Computed values

Task: estimate the LDA result for the (100) surface of perovskite YGaO3 (Pnma) (11.1 Å film).
Answer: electron affinity χ 3.9 eV

Q: What does r2SCAN+D3(BJ)-ATM give for the (010) surface of CaBi2O4 (C2/m) (8.8 Å film)?
A: The electron affinity χ is 2.6 eV.

Q: What does HSEsol give for the (11-20) surface of Sr3Bi2 (P-3m1) (11.2 Å film)?
A: The electron affinity χ is 2.9 eV.

Q: What does r²SCAN give for the (001) surface of Bi3GaO6 (P21/c) (4.1 Å film) (remark: doubtful: the cell's symmetry or starting geometry may have kept it from a lower structure)?
A: The electron affinity χ is 2.8 eV.

Q: What does r²SCAN give for the (001) surface plane of CdInBr<sub>3</sub> (Pnma) (15.1 Å thin film)?
A: The electron affinity χ is 3.4 eV.

Task: estimate the r²SCAN result for the (010) surface plane of Bi<sub>2</sub>La<sub>4</sub>AsN<sub>2</sub> (C2/m) (8.3 Å thin film).
Answer: electron affinity χ 2.7 eV

Task: estimate the EV93 result for the (100) surface of AgSbS2 (Pnma) (12.3 Å film).
Answer: electron affinity χ 4.3 eV

Task: estimate the SG4 result for the (100) surface plane of ordered Cs<sub>0.5</sub>Rb<sub>0.5</sub>HCl<sub>2</sub> (I422) (7.2 Å thin film).
Answer: electron affinity χ 1.5 eV

Task: estimate the r2SCAN+D3(BJ) result for the (110) surface of Lu2Ge2O7 (C2/m) (16.1 Å film).
Answer: electron affinity χ 2.9 eV

Task: estimate the optB88-vdW result for the (110) surface plane of cesium hexachloroselenate(IV) (Fm-3m) (3.6 Å thin film).
Answer: electron affinity χ 3.4 eV

Q: What does GGA-PBEsol give for a thin (100)-oriented layer of ordered In<sub>0.5</sub>Ga<sub>0.5</sub>N (thickness ≈ 8 Å, indexed as {11-20} in the underlying hexagonal cell)?
A: The electron affinity χ is 4.8 eV.

Task: estimate the rVV10 result for a two-dimensional crystal of PtSn<sub>2</sub>S<sub>4</sub>Se<sub>2</sub> (Cm) (N = 2 layers) (remark: doubtful).
Answer: electron affinity χ 5.3 eV

Q: What does HSE12 give for a (100) film of Rb2NiH4 (about 9 Å thick (on the ordered crystal's own axes), with F for the outermost H)?
A: The electron affinity χ is 1.7 eV.

Q: What does r²SCAN give for the (100) surface plane of cerium disulfide (P4/nmm) (8.0 Å thin film)?
A: The electron affinity χ is 6.2 eV.

Q: What does LDA give for a two-dimensional crystal of WSeTe (Pmmn) (1L nanosheet)?
A: The electron affinity χ is 3.8 eV.

Q: What does vdW-DF2 give for the (11-20) surface plane of PtRbO<sub>6</sub>I (P312) (7.8 Å thin film)?
A: The electron affinity χ is 5.2 eV.